Calculated properties

Task: estimate the r²SCAN+SOC result for the (101̄0) surface of YScN₂ (R3̄m, rhombohedral) (4.8 Å thick film).
Answer: work function Φ 3.43 eV

Q: What does HSE give for the (100) surface of Y₂Ag₂Sn (P4/mbm, tetragonal) (7.6 Å thick film)?
A: The work function Φ is 3.21 eV.

Q: What does r²SCAN give for the (110) surface of WIr₂Al (P4/mmm, tetragonal) (8.0 Å thick film)?
A: The work function Φ is 4.87 eV.

Q: What does r²SCAN give for the (100) surface of MgSn₂Sb₂ (Cmc2₁, orthorhombic) (7.1 Å thick film)?
A: The work function Φ is 4.33 eV.